| Crystal | Space group | Case | Theory | Work function [eV] |
|---|---|---|---|---|
| TaV | Cmmm | (100) surface, 4.8 Å film | PBE | 3.63 |